Computed values

BeZnTe₂ in I4̄2d, temperature: 300 | r²SCAN | c-axis phonon thermal conductivity κ_ph at T = 300 K (Boltzmann transport equation, r²SCAN meta-GGA): 15.02 W m-1 K-1